Calculated properties

At the r2SCAN level, K2PdS3 (C2/m) (remark: doubtful) shows a directionally averaged hole effective mass (harmonic mean) of 1.383 mₑ.

According to LDA, CaIn2Mg4Sn2Sr (Amm2) (remark: doubtful: it includes the strain energy of another functional's geometry) has a formation energy of -0.41 eV per atom.

According to r2SCAN, CdCu2S2Se2Ti (Fmm2) has a crystallographic density Dx of 4.894 g/cm^3, a mean NN distance of 2.352 Å, a length of lattice vector a of 7.955 Å, a cell parameter along the b axis of 7.966 Å, a c of 10.91 Å and a mean distance d_avg of the 4 nearest atoms from the Ti site of 2.354 Å.

At the EAM (force field) level, Mo3Ti5 (Im-3m) (remark: without LO-TO splitting) shows a highest-frequency Γ mode without LO–TO splitting of 324 cm⁻¹.